Task: estimate the PBEsol ΔSCF on HSE06 geometries result for an O atom (bonded to 1 Si at 1.62 Å and 1 Al at 1.70 Å with an angle of 139°; bonded to the added Al; at the Si0.75Ge0.25/SiO2 interface at the channel's upper face) at a Si dangling bond (backed by one Ge, one O and one Si) with Al in place of the Si (charge 0; 0.7 Å into the Si0.75Ge0.25 from the Si0.75Ge0.25/SiO2 interface at the channel's upper face) in a stack of HfO$_2$/SiO$_2$ gate stack on Si$_{0.75}$Ge$_{0.25}$(001) biaxially strained to Si (remark: atoms' shifts narrowly missed their lab check; one small model of the interface; the alloy is an ordered stand-in).
Answer: ΔE$_B$(O 1s) relative to the same atom in the defect-free system -0.63 eV, initial-state part of the defect-induced O 1s BE shift (same atom, with vs. without the defect) -0.61 eV and O 1s ΔBE, final-state part (with defect minus without, same atom) -0.02 eV

Task: estimate the LDA result for wurtzite AlN doped with 8.33% Fe on the cation sites (stress-free, one quasi-random Al44Fe4N48 cell, uniform polarization reversal through the layered hexagonal structure) (remark: not checked against measurements; an electronic state is unsure).
Answer: transition-state energy for polarization switching, relative to the initial polar state 162.1 meV per formula unit and energy difference between the reversed and initial states at fixed dopant positions 0.0 meV per formula unit

Task: estimate the rev-vdW-DF2 result for the loss of one H atom from adsorbed CH$_3$CH$_2$OH to the Ru(0001) surface, leaving CH$_3$CH$_2$O* and H*, at a PF$_3$ precoverage of 2.9 per nm² (1.02 nm² cell) (remark: this method missed its lab check on clean surfaces' barriers; any barrier to entering the layer is left out).
Answer: E$_{TS}$ − E(gas-phase reactant) -0.20 eV

Q: What does DD-r2SCAN give for the Ga$_\text{Zn}$–V$_\text{Zn}$ pair in zincite (zinc(II) oxide) (net spin 2 μB at charge +1 and 1 μB at charge 0) (remark: such values missed their lab check)?
A: The reorganization energy in charge state +1, from the optimized geometry of charge state 0 is 0.77 eV, the Huang–Rhys factor S for relaxation in charge state +1 from the geometry of charge state 0 is 25, the effective phonon frequency ħΩ for charge state +1 in the +1/0 configuration coordinate diagram is 26 meV, the reorganization energy in charge state 0, from the optimized geometry of charge state +1 is 0.96 eV, the Huang–Rhys factor S for relaxation in charge state 0 from the geometry of charge state +1 is 27 and the effective phonon frequency ħΩ for charge state 0 in the +1/0 configuration coordinate diagram is 31 meV.

Task: estimate the r2SCAN+rVV10 result for the reaction Si-O + HCl → Si-Cl + H-O of one molecule with one Si-O bond in amorphous Si4O5N2 (at one 1.64 Å bond picked for a low transition state and for a low product, with the attacked Si bonded to 3 O and 1 N, and the leaving O to 2 Si at an angle of 94° to the bond) (remark: barely checked against measurements; a learned potential made the glass; probably about 0.2 eV too low, to judge by coupled cluster on molecules).
Answer: transition state energy E$_{TS}$ (referenced to the free gas and pristine glass) 0.03 eV and barrier height from the molecule's lowest-energy configuration adjacent to the bond 0.52 eV

Task: estimate the RPBE//rev-vdW-DF2 result for CH$_3$O adlayer on Al-terminated NiAl(100) (1.0 nm² cell) (remark: not checked against measurements).
Answer: ΔE$_f$ per adsorbate at θ = 1.0 nm⁻² (ref. CH$_4$(g), H$_2$O(g), H$_2$(g)) -0.16 eV, ΔE$_f$ per adsorbate at θ = 4.0 nm⁻² (ref. CH$_4$(g), H$_2$O(g), H$_2$(g)) -0.06 eV, ΔE$_f$ per adsorbate at θ = 6.0 nm⁻² (ref. CH$_4$(g), H$_2$O(g), H$_2$(g)) 0.04 eV, ΔE$_f$ per adsorbate at θ = 7.0 nm⁻² (ref. CH$_4$(g), H$_2$O(g), H$_2$(g)) 0.12 eV, ΔE$_f$ per adsorbate at θ = 8.0 nm⁻² (ref. CH$_4$(g), H$_2$O(g), H$_2$(g)) 0.24 eV and ΔE$_f$ per adsorbate at θ = 9.0 nm⁻² (ref. CH$_4$(g), H$_2$O(g), H$_2$(g)) 0.36 eV

Q: What does PBEsol give for a Sn monomer on bare GaAs(110) (unreacted with the surface) (remark: the same calculation in r2SCAN+rVV10 missed its lab check; the program warned about an electronic state)?
A: The adatom adsorption energy vs. free atom, sign chosen so that positive means bound is 2.89 eV.

Task: estimate the r2SCAN on HSE06 geometries result for the F$_\text{O}$–La$_\text{Zr}$ pair in zircon (ZrSiO$_4$) (charge +1, spin 1/2, about C1 symmetry, nucleus: Zr with 8 O at 2.05 to 2.31 Å, 2.11 Å from the atom with the most spin) (remark: the defect's images may have set the spin's place; the isotropic part lacks core polarization; in a test radical the isotropic part was over 25% off the all-electron value).
Answer: Zr-91 spin-dipolar hyperfine constant A$_{dip}$ (A∥ = A$_{iso}$ + 2A_dip) 0.43 MHz

Task: estimate the HSE06 result for the Li$_\text{Sc}$ defect in bixbyite scandium(III) oxide (on the 8a site with 6 O neighbours at a mean 2.12 Å) (remark: the host's gap may be too narrow).
Answer: transition level (2+/2-) above E$_v$ 1.16 eV and transition level (2+/2-) below E$_c$ 4.55 eV

Task: estimate the TASK on r2SCAN geometries result for Sn-doped AlAs (F-43m, 6.8×10²⁰ cm⁻³, 3.12% of Al sites substituted) (periodic array of neutral dopants, at the undoped r2SCAN lattice, no spin-orbit coupling) (remark: not checked against measurements; dopant states pin the Fermi level, so the carrier count is an estimate).
Answer: band velocity relative to the undoped band's (corrected for the array's band folding, conduction band, at the level that 0.5 electrons per dopant would reach) 0.88, spectral weight kept by the unfolded band (conduction band, at the level that 0.5 electrons per dopant would reach) 81 %, share of the band on Sn (conduction band, at the level that 0.5 electrons per dopant would reach) 13 % and share of the band on the replaced atom before doping (conduction band, at the level that 0.5 electrons per dopant would reach) 1.7 %

Task: estimate the ωB97M-V/SMD//B3LYP-D4 with no outer waters result for [Ce(C$_4$H$_4$O$_4$)(H$_2$O)$_8$]⁺ in aqueous solution (capped square antiprismatic, doublet, ligand bound by 1 carboxyl O; ligand, in any protonation state: succinate).
Answer: highest occupied MO energy -8.936 eV, lowest unoccupied MO energy (orbital may be spatially diffuse) 0.343 eV, ΔG$_{solv}$ (implicit solvent) -481.0 kJ mol⁻¹ and dipole moment about the center of mass 19.17 D

Task: estimate the HSE06-D3(BJ)//r2SCAN+rVV10 with a ωB97M-V cluster correction result for the etch step (*Ge)Ge(OH)3 + HF(g) → *GeH + GeF(OH)3(g) (HF breaking the last Ge-Ge back bond; once the site has reacted with 2 H2O) on Ge(111) with a monolayer of H (one on each outermost Ge atom) (1.25 nm² cell) (remark: r2SCAN+rVV10 missed its lab check on barriers; may include the relief of strain in an etched pit).
Answer: ΔE‡_rev (adsorbed products → TS) 2.48 eV